First-principles data

1. Ru(0001), with a full layer of H in fcc hollows versus amorphous SiO2 with 4.1 OH per nm², initial uptake of methoxo(methyl)bis(methylcyclopentadienyl)hafnium with no inhibitor, precursor at 10 Pa: transition-state theory on rev-vdW-DF2//r2SCAN+rVV10 (no better than guessing on published processes) (remark: this method missed its lab check on sticking probabilities; first steps on ideal surfaces, not a film's selectivity; one patch of a glass that a learned potential made; the limits are for a further step that takes 1 s or no time; the reference surface relaxed to a lower form; the slab has a lower form; this approach missed its lab check on selectivity; uptake on H-covered Ru may be too high) lower bound on log10[r(H/Ru)/r(SiO2)] at 150 °C -15.4, lower bound on log10[r(H/Ru)/r(SiO2)] at 250 °C -12.7, lower bound on log10[r(H/Ru)/r(SiO2)] at 350 °C -10.4, upper limit of the decadic logarithm of the H-covered Ru/SiO2 uptake rate ratio at 150 °C -8.1, upper limit of the decadic logarithm of the H-covered Ru/SiO2 uptake rate ratio at 250 °C -6.8, upper limit of the decadic logarithm of the H-covered Ru/SiO2 uptake rate ratio at 350 °C -5.5